r²SCAN on HSE06 geometries gives Ag on Si's site in 4H-SiC (P63mc) (4H polytype, charge 0, spin 3/2, on the hexagonal site of Si, about C3v symmetry, nucleus: Si with 4 C at 1.85 to 1.88 Å, 3.12 Å from the atom with the most spin, mean of 3 alike) (remark: the isotropic part lacks core polarization) an isotropic ²⁹Si hyperfine coupling a of 4.54 MHz and an axial ²⁹Si hyperfine coupling b (A∥ = a + 2b) of -0.18 MHz.